Relaxed structures from a DFT study of interstitial O at the coincidence interface of IrAl(110) with Ta-terminated WC-type TaN(0001)

They can include metastable forms and reference structures, such as a clean host or a free molecule. Learned potentials proposed many of the starting structures, and made any amorphous part.

A periodic cell (Al54Ir54N48OTa64), relaxed in r2SCAN with the first 50 atoms held:
221
Lattice="8.9807 4.2335 0 -8.9807 8.4671 0 -0.5475 1.3397 24.128" pbc="T T T"
Ir -3.8 4.729 0.184
Ir -0.781 4.679 0.174
Ir 2.305 4.663 0.249
Al 0.721 6.828 0.224
Al 3.76 6.801 0.234
Al -5.242 6.853 0.241
Al -2.272 6.851 0.223
Ir -0.743 9.007 0.238
Ir 2.211 8.989 0.209
Al -2.178 2.548 0.258
Al 0.869 2.566 0.292
Al 3.873 2.607 0.28
Ir 5.349 4.683 0.311
Ir 8.356 4.711 0.299
Ir -6.637 8.971 0.268
Ir -3.69 8.994 0.253
Al -2.155 11.092 0.263
Al 0.787 11.089 0.253
N 6.431 4.882 20.532
N 3.621 5.139 20.525
N 0.834 5.423 20.512
N -1.95 5.707 20.502
N -4.744 5.977 20.511
N 5.324 7.54 20.527
N 2.542 7.819 20.501
N -0.244 8.087 20.492
N -3.048 8.346 20.498
N -5.87 8.606 20.514
N 1.433 10.465 20.53
N -1.383 10.711 20.544
N 0.279 13.097 20.529
N 1.943 2.751 20.558
N -0.867 3.027 20.556
N -4.211 10.957 20.553
Ta -1.684 7.385 21.946
Ta 0.398 1.987 22.042
Ta 4.907 4.146 22.007
Ta 2.093 4.402 21.99
Ta -0.686 4.708 21.983
Ta -3.432 4.993 21.979
Ta 6.559 6.486 22.028
Ta 3.816 6.78 21.996
Ta 1.089 7.094 21.966
Ta -4.498 7.653 21.966
Ta -7.346 7.911 21.991
Ta 2.78 9.493 21.986
Ta -0.026 9.739 22.005
Ta -2.857 9.975 22.02
Ta -5.717 10.211 22.03
Ta -1.227 12.38 22.002
Al -2.23 4.693 2.296
Al 0.776 4.697 2.301
Al 3.789 4.702 2.349
Al 0.776 8.939 2.344
Al 3.758 8.931 2.317
Ir -0.698 2.579 2.398
Ir 2.309 2.575 2.427
Al 6.797 4.705 2.389
Ir -6.696 6.835 2.416
Ir -3.714 6.829 2.385
Ir -0.729 6.817 2.361
Ir 2.266 6.818 2.363
Ir 5.272 6.818 2.38
Al -8.169 8.94 2.401
Al -5.18 8.944 2.391
Al -2.199 8.944 2.368
Ir -3.679 11.049 2.449
Ir -0.695 11.064 2.443
Al -2.207 2.587 4.477
Al 0.793 2.589 4.497
Al 3.789 2.587 4.516
Ir -3.707 4.701 4.465
Ir -0.712 4.7 4.459
Ir 2.283 4.702 4.479
Ir 5.279 4.704 4.505
Ir 8.275 4.705 4.522
Al -5.203 6.815 4.498
Al -2.209 6.814 4.473
Al 0.783 6.815 4.461
Al 3.777 6.817 4.465
Ir -6.693 8.934 4.524
Ir -3.696 8.93 4.514
Ir -0.708 8.932 4.496
Ir 2.282 8.934 4.479
Al -2.198 11.052 4.526
Al 0.788 11.051 4.519
Ir -0.711 2.582 6.596
Ir 2.282 2.586 6.614
Al -2.199 4.701 6.569
Al 0.789 4.705 6.578
Al 3.778 4.702 6.604
Al 6.761 4.7 6.613
Ir -6.7 6.813 6.619
Ir -3.702 6.814 6.591
Ir -0.707 6.82 6.564
Ir 2.289 6.818 6.571
Ir 5.282 6.815 6.581
Al -8.205 8.93 6.626
Al -5.188 8.93 6.604
Al -2.208 8.931 6.616
Al 0.789 8.933 6.6
Al 3.787 8.934 6.581
Ir -0.715 11.049 6.634
Ir -3.707 11.052 6.63
Ir -0.698 4.728 8.644
Al -2.202 2.598 8.738
Al 0.762 2.609 8.749
Ir -3.683 4.694 8.653
Ir 2.286 4.722 8.687
Ir 5.266 4.713 8.718
Ir 8.228 4.693 8.725
Al -2.192 6.817 8.716
Al 0.806 6.821 8.701
Al 3.8 6.823 8.714
Ir -6.682 8.93 8.678
Ir -3.721 8.927 8.714
Ir -0.709 8.913 8.685
Ir 2.301 8.916 8.674
Al 3.758 2.589 8.781
Al -5.198 6.804 8.756
Al -2.247 11.032 8.797
Al 0.754 11.023 8.816
Al -8.151 8.963 10.604
Al -2.161 4.752 10.843
Ir -3.652 6.783 10.802
Ir -0.631 6.831 10.821
Ir 2.339 6.847 10.849
Al -2.227 8.862 10.843
Al 0.853 8.904 10.81
Al 3.872 8.932 10.821
Ir -0.765 2.723 10.858
Ir 2.208 2.653 10.889
Al 0.785 4.745 10.86
Al 3.748 4.738 10.876
Al 6.713 4.719 10.898
Ir -6.681 6.736 10.874
Ir 5.288 6.87 10.866
Al -5.243 8.912 10.878
Ir -0.877 10.913 10.938
Ir -3.824 11.071 10.92
O -8.613 8.866 12.266
Ta -0.673 4.709 13.243
Ta -3.516 4.941 13.241
Ta 6.673 6.54 13.231
Ta 3.819 6.773 13.219
Ta 0.959 7.014 13.209
Ta -1.852 7.283 13.228
Ta 2.665 9.434 13.247
Ta -0.133 9.735 13.247
Ta 0.53 2.115 13.277
Ta 5.036 4.217 13.287
Ta 2.192 4.479 13.256
Ta -4.574 7.594 13.256
Ta -2.865 10.026 13.262
Ta -5.628 10.307 13.259
Ta -7.285 7.873 13.352
Ta -1.159 12.384 13.374
N 1.994 2.798 14.731
N -0.824 3.043 14.717
N 3.666 5.168 14.74
N 0.836 5.425 14.724
N -1.987 5.674 14.719
N -4.789 5.936 14.722
N 5.329 7.519 14.702
N 2.505 7.782 14.69
N -0.301 8.052 14.699
N -3.087 8.338 14.728
N 1.41 10.452 14.74
N -4.178 11.008 14.742
N 6.483 4.907 14.769
N -5.864 8.618 14.764
N -8.666 8.878 14.791
N -1.388 10.723 14.758
Ta 0.483 2.077 16.191
Ta 4.972 4.189 16.188
Ta 2.159 4.452 16.17
Ta -0.653 4.71 16.16
Ta -3.462 4.969 16.155
Ta 6.652 6.566 16.172
Ta 3.84 6.826 16.159
Ta 1.029 7.09 16.15
Ta -1.776 7.354 16.156
Ta -4.574 7.621 16.173
Ta -7.372 7.89 16.205
Ta 2.716 9.468 16.164
Ta -0.085 9.735 16.17
Ta -2.889 10.007 16.182
Ta -5.691 10.279 16.183
Ta -1.201 12.39 16.213
N 1.97 2.779 17.641
N -0.842 3.041 17.635
N 6.457 4.896 17.65
N 3.649 5.156 17.633
N 0.842 5.42 17.619
N -1.962 5.684 17.612
N -4.764 5.95 17.616
N 5.333 7.536 17.622
N 2.53 7.801 17.613
N -0.273 8.069 17.61
N -3.077 8.335 17.619
N -5.88 8.603 17.637
N 1.412 10.449 17.63
N -1.394 10.713 17.639
N -4.203 10.981 17.64
N -8.691 8.868 17.651
Ta 0.466 2.065 19.102
Ta 4.955 4.177 19.099
Ta 2.148 4.441 19.086
Ta -0.653 4.708 19.076
Ta -3.453 4.977 19.071
Ta 6.639 6.562 19.092
Ta 3.838 6.827 19.076
Ta 1.04 7.095 19.062
Ta -1.76 7.363 19.059
Ta -4.565 7.628 19.074
Ta -7.377 7.891 19.095
Ta 2.728 9.479 19.074
Ta -0.076 9.744 19.082
Ta -2.887 10.006 19.09
Ta -5.7 10.268 19.097
Ta -1.213 12.384 19.104

A slab (Al54Ir54N48OTa64), relaxed in r2SCAN with the first 50 atoms held:
221
Lattice="8.9807 4.2335 0 -8.9807 8.4671 0 0 0 34.85" pbc="T T F"
N -1.95 5.707 13.745
N 2.542 7.819 13.743
N -0.244 8.087 13.735
N -3.048 8.346 13.741
N 0.279 0.396 13.771
N 4.77 2.49 13.796
N 1.943 2.751 13.801
N -0.867 3.027 13.798
N 6.431 4.882 13.774
N 3.621 5.139 13.768
N 0.834 5.423 13.755
N -4.744 5.977 13.754
N 5.324 7.54 13.77
N -5.87 8.606 13.757
N 1.433 10.465 13.773
N -1.383 10.711 13.787
Ta 7.754 3.913 15.245
Ta 4.907 4.146 15.25
Ta 2.093 4.402 15.232
Ta -0.686 4.708 15.226
Ta -3.432 4.993 15.222
Ta 3.816 6.78 15.239
Ta 1.089 7.094 15.209
Ta -1.684 7.385 15.189
Ta -4.498 7.653 15.209
Ta -7.346 7.911 15.234
Ta 2.78 9.493 15.228
Ta -0.026 9.739 15.248
Ta 3.264 1.744 15.273
Ta 0.398 1.987 15.285
Ta 6.559 6.486 15.271
Ta -2.857 9.975 15.262
Ir -1.328 6.019 17.545
Ir 1.797 1.844 17.639
Al -2.725 3.888 17.629
Al 6.279 3.965 17.634
Ir 1.757 6.003 17.62
Ir -4.348 6.069 17.555
Al 3.213 8.14 17.605
Al -5.789 8.193 17.612
Al -2.82 8.19 17.594
Al 0.174 8.168 17.595
Ir -4.238 10.334 17.624
Ir -1.291 10.347 17.609
Ir 1.663 10.329 17.58
Al 0.239 12.428 17.623
Ir -1.173 1.817 17.67
Al 0.322 3.906 17.663
Al 3.326 3.947 17.651
Ir 4.801 6.023 17.682
O 0.273 0.425 5.294
Ta 3.299 1.817 6.522
Ta 0.469 2.067 6.489
Ta -2.356 2.353 6.522
Ta 7.76 3.923 6.495
Ta 4.956 4.189 6.512
Ta 2.151 4.451 6.506
Ta -0.648 4.719 6.507
Ta -3.451 4.984 6.505
Ta 3.839 6.834 6.501
Ta 1.039 7.1 6.502
Ta -1.771 7.363 6.496
Ta -4.576 7.626 6.502
Ta -7.376 7.886 6.495
Ta 2.725 9.481 6.505
Ta -0.087 9.727 6.515
Ta -2.893 10.01 6.508
N 0.282 0.398 7.973
N 4.766 2.512 7.983
N 1.96 2.781 7.983
N -0.834 3.046 7.982
N 6.453 4.887 7.985
N 3.649 5.16 7.984
N 0.846 5.428 7.981
N -1.958 5.691 7.978
N -4.761 5.953 7.978
N 5.341 7.538 7.981
N 2.533 7.806 7.978
N -0.273 8.079 7.974
N -3.081 8.336 7.976
N -5.89 8.593 7.98
N 1.415 10.456 7.978
N -1.405 10.721 7.98
Ta 3.276 1.798 9.416
Ta 0.472 2.067 9.416
Ta -2.331 2.325 9.416
Ta 7.768 3.916 9.415
Ta 4.961 4.179 9.418
Ta 2.155 4.445 9.413
Ta -0.647 4.71 9.41
Ta -3.451 4.975 9.408
Ta 3.843 6.825 9.41
Ta 1.039 7.095 9.405
Ta -1.767 7.36 9.402
Ta -4.575 7.622 9.406
Ta -7.382 7.887 9.411
Ta 2.725 9.476 9.407
Ta -0.084 9.745 9.408
Ta -2.894 10.005 9.413
N 0.283 0.393 10.874
N 4.772 2.509 10.876
N 1.963 2.772 10.878
N -0.842 3.036 10.876
N 6.455 4.888 10.879
N 3.648 5.153 10.873
N 0.844 5.42 10.867
N -1.958 5.687 10.861
N -4.761 5.954 10.862
N 5.336 7.535 10.869
N 2.535 7.805 10.862
N -0.269 8.075 10.857
N -3.077 8.337 10.859
N -5.888 8.598 10.868
N 1.413 10.455 10.866
N -1.397 10.717 10.871
Ta 3.278 1.799 12.336
Ta 0.464 2.061 12.339
Ta -2.342 2.325 12.334
Ta 7.767 3.916 12.336
Ta 4.954 4.175 12.337
Ta 2.148 4.439 12.329
Ta -0.653 4.707 12.321
Ta -3.452 4.978 12.317
Ta 3.839 6.826 12.322
Ta 1.041 7.096 12.309
Ta -1.759 7.365 12.303
Ta -4.567 7.629 12.314
Ta -7.38 7.891 12.328
Ta 2.728 9.482 12.317
Ta -0.077 9.747 12.322
Ta -2.888 10.007 12.329
Al -5.768 6.038 19.7
Al -2.776 6.035 19.68
Al 0.229 6.04 19.685
Al 3.242 6.046 19.731
Ir -1.275 8.158 19.735
Ir 1.72 8.159 19.737
Al -2.746 10.283 19.749
Al 0.231 10.278 19.724
Al 0.266 1.815 19.779
Al 3.255 1.817 19.77
Ir -1.245 3.923 19.771
Ir 1.762 3.918 19.798
Ir 4.756 3.924 19.818
Ir 7.74 3.936 19.812
Al 6.251 6.048 19.768
Ir -7.24 8.175 19.785
Ir -4.259 8.169 19.756
Ir 4.725 8.161 19.754
Ir -4.253 6.045 21.842
Ir -1.258 6.045 21.839
Ir -1.248 1.817 21.889
Ir 1.748 1.81 21.891
Al -2.753 3.933 21.869
Al 0.247 3.933 21.881
Al 3.246 3.93 21.896
Al 6.239 3.927 21.9
Ir 1.737 6.047 21.852
Ir 4.735 6.051 21.875
Al -5.743 8.156 21.88
Al -2.754 8.154 21.865
Al 0.237 8.156 21.856
Al 3.23 8.161 21.859
Ir -4.24 10.269 21.883
Ir -1.251 10.268 21.868
Ir 1.737 10.274 21.852
Al 0.248 12.392 21.893
Al 0.247 1.811 24.011
Al 3.241 1.807 24.011
Ir -1.254 3.932 23.967
Ir 1.742 3.93 23.974
Ir 4.737 3.926 23.98
Ir 7.731 3.923 23.98
Al -5.744 6.041 23.989
Al -2.751 6.043 23.984
Al 0.241 6.045 23.986
Al 3.235 6.047 23.995
Al 6.23 6.047 24.006
Ir -7.238 8.155 23.975
Ir -4.246 8.154 23.968
Ir -1.253 8.156 23.96
Ir 1.738 8.161 23.957
Ir 4.732 8.164 23.961
Al -2.747 10.272 24.006
Al 0.245 10.272 23.997
Ir -4.246 6.042 26.04
Ir -1.253 6.044 26.039
Ir 1.739 6.045 26.041
Ir 4.733 6.045 26.047
Ir -1.251 10.273 26.048
Ir 1.741 10.274 26.043
Ir -1.253 1.81 26.051
Ir 1.742 1.809 26.053
Al -2.751 3.928 26.14
Al 0.243 3.929 26.143
Al 3.238 3.927 26.148
Al -5.742 8.157 26.146
Al -2.749 8.157 26.141
Al 0.244 8.158 26.138
Al 3.237 8.16 26.137
Ir -4.245 10.274 26.052
Al 0.246 12.391 26.149
Al 6.232 3.926 26.151
Ir -1.254 3.927 28.125
Ir 1.739 3.927 28.127
Ir 4.734 3.926 28.13
Ir 7.729 3.925 28.131
Ir -7.239 8.157 28.129
Ir -4.244 8.156 28.127
Ir -1.252 8.157 28.124
Ir 1.742 8.159 28.122
Ir 4.733 8.159 28.123
Al -5.742 6.041 28.345
Al -2.749 6.042 28.342
Al 0.243 6.043 28.342
Al 3.236 6.043 28.345
Al 6.23 6.043 28.348
Al 0.245 10.274 28.348
Al 0.244 1.809 28.351
Al 3.239 1.808 28.351
Al -2.748 10.275 28.351

A slab (Al54Ir54N48OTa64), relaxed in r2SCAN with the first 50 atoms held:
221
Lattice="8.9807 4.2335 0 -8.9807 8.4671 0 0 0 34.85" pbc="T T F"
N -1.95 5.707 13.745
N 2.542 7.819 13.743
N -0.244 8.087 13.735
N -3.048 8.346 13.741
N 0.279 0.396 13.771
N 4.77 2.49 13.796
N 1.943 2.751 13.801
N -0.867 3.027 13.798
N 6.431 4.882 13.774
N 3.621 5.139 13.768
N 0.834 5.423 13.755
N -4.744 5.977 13.754
N 5.324 7.54 13.77
N -5.87 8.606 13.757
N 1.433 10.465 13.773
N -1.383 10.711 13.787
Ta 7.754 3.913 15.245
Ta 4.907 4.146 15.25
Ta 2.093 4.402 15.232
Ta -0.686 4.708 15.226
Ta -3.432 4.993 15.222
Ta 3.816 6.78 15.239
Ta 1.089 7.094 15.209
Ta -1.684 7.385 15.189
Ta -4.498 7.653 15.209
Ta -7.346 7.911 15.234
Ta 2.78 9.493 15.228
Ta -0.026 9.739 15.248
Ta 3.264 1.744 15.273
Ta 0.398 1.987 15.285
Ta 6.559 6.486 15.271
Ta -2.857 9.975 15.262
Ir -1.328 6.019 17.545
Ir 1.797 1.844 17.639
Al -2.725 3.888 17.629
Al 6.279 3.965 17.634
Ir 1.757 6.003 17.62
Ir -4.348 6.069 17.555
Al 3.213 8.14 17.605
Al -5.789 8.193 17.612
Al -2.82 8.19 17.594
Al 0.174 8.168 17.595
Ir -4.238 10.334 17.624
Ir -1.291 10.347 17.609
Ir 1.663 10.329 17.58
Al 0.239 12.428 17.623
Ir -1.173 1.817 17.67
Al 0.322 3.906 17.663
Al 3.326 3.947 17.651
Ir 4.801 6.023 17.682
O 0.838 5.449 5.29
Ta 3.285 1.808 6.512
Ta 0.474 2.052 6.522
Ta -2.332 2.334 6.51
Ta 7.771 3.924 6.505
Ta 4.967 4.185 6.509
Ta 2.167 4.444 6.496
Ta -0.658 4.715 6.489
Ta -3.462 4.983 6.504
Ta 3.861 6.843 6.518
Ta 1.032 7.094 6.48
Ta -1.794 7.383 6.513
Ta -4.58 7.631 6.498
Ta -7.381 7.896 6.508
Ta 2.713 9.481 6.5
Ta -0.086 9.75 6.506
Ta -2.89 10.015 6.508
N 0.286 0.405 7.984
N 4.779 2.513 7.986
N 1.974 2.78 7.985
N -0.844 3.044 7.983
N 6.459 4.894 7.985
N 3.652 5.15 7.983
N 0.845 5.423 7.968
N -1.964 5.681 7.975
N -4.768 5.957 7.976
N 5.329 7.537 7.98
N 2.525 7.81 7.974
N -0.27 8.078 7.973
N -3.077 8.335 7.976
N -5.888 8.601 7.982
N 1.41 10.459 7.979
N -1.397 10.722 7.983
Ta 3.283 1.802 9.417
Ta 0.474 2.068 9.418
Ta -2.335 2.328 9.416
Ta 7.772 3.92 9.416
Ta 4.964 4.179 9.417
Ta 2.158 4.443 9.412
Ta -0.651 4.708 9.407
Ta -3.455 4.974 9.407
Ta 3.838 6.824 9.409
Ta 1.038 7.095 9.402
Ta -1.765 7.356 9.402
Ta -4.574 7.622 9.406
Ta -7.381 7.891 9.413
Ta 2.721 9.476 9.406
Ta -0.083 9.743 9.409
Ta -2.889 10.005 9.414
N 0.284 0.396 10.876
N 4.776 2.51 10.877
N 1.965 2.773 10.878
N -0.843 3.037 10.876
N 6.456 4.889 10.878
N 3.648 5.152 10.874
N 0.844 5.419 10.864
N -1.959 5.686 10.861
N -4.762 5.955 10.86
N 5.333 7.535 10.869
N 2.533 7.805 10.862
N -0.268 8.073 10.857
N -3.076 8.336 10.859
N -5.886 8.599 10.868
N 1.413 10.456 10.866
N -1.395 10.718 10.871
Ta 3.279 1.799 12.336
Ta 0.465 2.062 12.34
Ta -2.342 2.326 12.334
Ta 7.767 3.917 12.337
Ta 4.955 4.175 12.337
Ta 2.148 4.439 12.328
Ta -0.653 4.707 12.32
Ta -3.453 4.978 12.316
Ta 3.838 6.826 12.322
Ta 1.041 7.096 12.308
Ta -1.759 7.364 12.303
Ta -4.566 7.629 12.314
Ta -7.38 7.892 12.329
Ta 2.728 9.482 12.317
Ta -0.076 9.748 12.322
Ta -2.887 10.007 12.329
Al -5.768 6.037 19.7
Al -2.776 6.035 19.68
Al 0.229 6.04 19.685
Al 3.242 6.046 19.731
Ir -1.275 8.157 19.735
Ir 1.72 8.159 19.737
Al -2.746 10.282 19.749
Al 0.231 10.277 19.724
Al 0.266 1.815 19.779
Al 3.255 1.817 19.77
Ir -1.245 3.923 19.771
Ir 1.762 3.918 19.798
Ir 4.756 3.924 19.818
Ir 7.74 3.936 19.812
Al 6.251 6.048 19.768
Ir -7.241 8.174 19.785
Ir -4.259 8.168 19.756
Ir 4.725 8.161 19.754
Ir -4.253 6.043 21.843
Ir -1.259 6.044 21.839
Ir -1.248 1.816 21.889
Ir 1.748 1.808 21.891
Al -2.753 3.932 21.869
Al 0.247 3.932 21.881
Al 3.246 3.928 21.896
Al 6.239 3.925 21.9
Ir 1.737 6.046 21.852
Ir 4.735 6.049 21.875
Al -5.743 8.155 21.88
Al -2.754 8.152 21.865
Al 0.237 8.154 21.856
Al 3.23 8.16 21.859
Ir -4.24 10.268 21.883
Ir -1.251 10.267 21.868
Ir 1.737 10.272 21.852
Al 0.248 12.391 21.893
Al 0.247 1.809 24.011
Al 3.241 1.805 24.011
Ir -1.254 3.93 23.967
Ir 1.742 3.928 23.974
Ir 4.737 3.924 23.98
Ir 7.731 3.921 23.98
Al -5.744 6.039 23.989
Al -2.751 6.041 23.985
Al 0.241 6.043 23.986
Al 3.235 6.045 23.995
Al 6.231 6.045 24.006
Ir -7.238 8.153 23.975
Ir -4.246 8.152 23.968
Ir -1.253 8.154 23.96
Ir 1.738 8.158 23.957
Ir 4.732 8.162 23.961
Al -2.747 10.27 24.006
Al 0.245 10.27 23.997
Ir -4.246 6.039 26.04
Ir -1.253 6.041 26.039
Ir 1.739 6.043 26.041
Ir 4.733 6.043 26.047
Ir -1.251 10.271 26.048
Ir 1.741 10.271 26.043
Ir -1.253 1.808 26.051
Ir 1.742 1.806 26.053
Al -2.751 3.926 26.14
Al 0.243 3.926 26.143
Al 3.238 3.925 26.148
Al -5.742 8.154 26.145
Al -2.749 8.154 26.141
Al 0.244 8.156 26.137
Al 3.237 8.158 26.137
Ir -4.244 10.271 26.053
Al 0.246 12.389 26.149
Al 6.232 3.923 26.151
Ir -1.254 3.924 28.125
Ir 1.739 3.924 28.127
Ir 4.734 3.923 28.13
Ir 7.729 3.922 28.131
Ir -7.238 8.154 28.129
Ir -4.245 8.154 28.127
Ir -1.251 8.155 28.123
Ir 1.741 8.156 28.122
Ir 4.734 8.157 28.123
Al -5.742 6.038 28.344
Al -2.749 6.039 28.341
Al 0.243 6.04 28.342
Al 3.236 6.041 28.345
Al 6.23 6.04 28.348
Al 0.245 10.272 28.348
Al 0.244 1.806 28.35
Al 3.239 1.806 28.351
Al -2.748 10.272 28.351

A slab (Al54Ir54N48OTa64), relaxed in r2SCAN with the first 50 atoms held:
221
Lattice="8.9807 4.2335 0 -8.9807 8.4671 0 0 0 34.85" pbc="T T F"
N -1.95 5.707 13.745
N 2.542 7.819 13.743
N -0.244 8.087 13.735
N -3.048 8.346 13.741
N 0.279 0.396 13.771
N 4.77 2.49 13.796
N 1.943 2.751 13.801
N -0.867 3.027 13.798
N 6.431 4.882 13.774
N 3.621 5.139 13.768
N 0.834 5.423 13.755
N -4.744 5.977 13.754
N 5.324 7.54 13.77
N -5.87 8.606 13.757
N 1.433 10.465 13.773
N -1.383 10.711 13.787
Ta 7.754 3.913 15.245
Ta 4.907 4.146 15.25
Ta 2.093 4.402 15.232
Ta -0.686 4.708 15.226
Ta -3.432 4.993 15.222
Ta 3.816 6.78 15.239
Ta 1.089 7.094 15.209
Ta -1.684 7.385 15.189
Ta -4.498 7.653 15.209
Ta -7.346 7.911 15.234
Ta 2.78 9.493 15.228
Ta -0.026 9.739 15.248
Ta 3.264 1.744 15.273
Ta 0.398 1.987 15.285
Ta 6.559 6.486 15.271
Ta -2.857 9.975 15.262
Ir -1.328 6.019 17.545
Ir 1.797 1.844 17.639
Al -2.725 3.888 17.629
Al 6.279 3.965 17.634
Ir 1.757 6.003 17.62
Ir -4.348 6.069 17.555
Al 3.213 8.14 17.605
Al -5.789 8.193 17.612
Al -2.82 8.19 17.594
Al 0.174 8.168 17.595
Ir -4.238 10.334 17.624
Ir -1.291 10.347 17.609
Ir 1.663 10.329 17.58
Al 0.239 12.428 17.623
Ir -1.173 1.817 17.67
Al 0.322 3.906 17.663
Al 3.326 3.947 17.651
Ir 4.801 6.023 17.682
Ta 3.279 1.808 6.509
Ta 0.472 2.071 6.51
Ta -2.334 2.334 6.508
Ta 7.769 3.925 6.51
Ta 4.963 4.188 6.51
Ta 2.157 4.451 6.507
Ta -0.649 4.716 6.504
Ta -3.456 4.981 6.502
Ta 3.841 6.833 6.505
Ta 1.035 7.098 6.501
Ta -1.772 7.364 6.5
Ta -4.579 7.629 6.502
Ta -7.386 7.894 6.507
Ta 2.719 9.481 6.502
Ta -0.088 9.747 6.503
Ta -2.895 10.011 6.506
N 0.283 0.398 7.984
N 4.774 2.515 7.984
N 1.967 2.778 7.985
N -0.839 3.042 7.984
N 6.457 4.895 7.986
N 3.651 5.159 7.983
N 0.846 5.423 7.979
N -1.96 5.689 7.976
N -4.766 5.955 7.976
N 5.336 7.54 7.98
N 2.531 7.806 7.977
N -0.275 8.072 7.975
N -3.082 8.338 7.976
N -5.89 8.602 7.981
N 1.408 10.454 7.978
N -1.399 10.719 7.981
Ta 3.28 1.801 9.416
Ta 0.472 2.064 9.418
Ta -2.334 2.328 9.415
Ta 7.771 3.918 9.416
Ta 4.963 4.18 9.416
Ta 2.157 4.444 9.413
Ta -0.649 4.709 9.409
Ta -3.453 4.975 9.406
Ta 3.842 6.826 9.409
Ta 1.038 7.092 9.403
Ta -1.768 7.358 9.401
Ta -4.575 7.624 9.405
Ta -7.383 7.888 9.412
Ta 2.722 9.475 9.405
Ta -0.084 9.741 9.408
Ta -2.892 10.005 9.412
N 0.283 0.394 10.876
N 4.774 2.51 10.876
N 1.964 2.772 10.877
N -0.843 3.036 10.876
N 6.455 4.889 10.878
N 3.649 5.152 10.874
N 0.844 5.419 10.866
N -1.959 5.687 10.861
N -4.762 5.955 10.861
N 5.335 7.536 10.87
N 2.534 7.805 10.862
N -0.269 8.073 10.857
N -3.077 8.337 10.859
N -5.888 8.599 10.868
N 1.413 10.454 10.865
N -1.396 10.717 10.871
Ta 3.278 1.799 12.335
Ta 0.464 2.061 12.34
Ta -2.342 2.325 12.334
Ta 7.767 3.916 12.336
Ta 4.955 4.175 12.337
Ta 2.148 4.439 12.328
Ta -0.653 4.707 12.321
Ta -3.453 4.978 12.316
Ta 3.838 6.826 12.322
Ta 1.041 7.096 12.309
Ta -1.759 7.364 12.303
Ta -4.567 7.629 12.313
Ta -7.38 7.892 12.328
Ta 2.728 9.482 12.316
Ta -0.077 9.747 12.321
Ta -2.888 10.007 12.328
Al -5.769 6.038 19.7
Al -2.776 6.036 19.679
Al 0.229 6.041 19.685
Al 3.243 6.046 19.732
Ir -1.275 8.159 19.735
Ir 1.72 8.159 19.737
Al -2.746 10.284 19.75
Al 0.231 10.278 19.724
Al 0.266 1.816 19.781
Al 3.254 1.818 19.771
Ir -1.245 3.924 19.771
Ir 1.762 3.919 19.798
Ir 4.755 3.924 19.818
Ir 7.739 3.936 19.813
Al 6.251 6.048 19.769
Ir -7.241 8.175 19.785
Ir -4.26 8.169 19.756
Ir 4.725 8.162 19.753
Ir -4.253 6.045 21.841
Ir -1.258 6.048 21.837
Ir -1.249 1.818 21.892
Ir 1.747 1.811 21.892
Al -2.753 3.933 21.867
Al 0.247 3.934 21.88
Al 3.246 3.93 21.896
Al 6.238 3.928 21.901
Ir 1.737 6.047 21.852
Ir 4.736 6.051 21.876
Al -5.745 8.158 21.878
Al -2.753 8.155 21.865
Al 0.236 8.156 21.857
Al 3.231 8.161 21.858
Ir -4.241 10.27 21.885
Ir -1.252 10.268 21.87
Ir 1.737 10.273 21.852
Al 0.248 12.393 21.893
Al 0.242 1.812 24.02
Al 3.235 1.81 24.017
Ir -1.254 3.937 23.962
Ir 1.74 3.931 23.974
Ir 4.736 3.928 23.982
Ir 7.73 3.925 23.978
Al -5.742 6.042 23.986
Al -2.751 6.046 23.983
Al 0.243 6.049 23.986
Al 3.239 6.047 24.001
Al 6.234 6.047 24.015
Ir -7.239 8.156 23.973
Ir -4.248 8.156 23.965
Ir -1.254 8.16 23.963
Ir 1.741 8.162 23.955
Ir 4.734 8.164 23.959
Al -2.747 10.273 24.009
Al 0.242 10.272 24
Ir -4.248 6.041 26.038
Ir 1.742 6.048 26.045
Ir -1.253 6.054 26.03
Ir 1.747 10.277 26.041
Ir -1.253 1.807 26.075
Ir 1.736 1.808 26.061
Al -2.752 3.924 26.13
Al 0.246 3.923 26.131
Al 3.229 3.93 26.146
Al 6.226 3.925 26.145
Ir 4.739 6.046 26.055
Al -5.737 8.16 26.135
Al -2.752 8.159 26.136
Al 0.248 8.162 26.133
Al 3.241 8.159 26.13
Ir -4.25 10.278 26.057
Ir -1.252 10.277 26.057
Al 0.248 12.389 26.143
Ir 7.726 3.821 28.105
Ir 1.717 3.923 28.131
Ir 4.722 3.941 28.121
Ir -1.252 4.064 28.094
Ir -7.226 8.169 28.114
Ir -4.252 8.163 28.125
Ir -1.251 8.155 28.117
Ir 1.758 8.168 28.12
Ir 4.743 8.153 28.122
Al -2.76 10.254 28.337
Al 0.255 10.255 28.324
Al 0.243 1.823 28.439
Al 3.235 1.82 28.362
Al -5.732 6.044 28.35
Al 3.228 6.044 28.356
Al -2.774 6.08 28.356
Al 0.27 6.085 28.36
Al 6.234 6.065 28.431
O -1.255 1.385 29.37
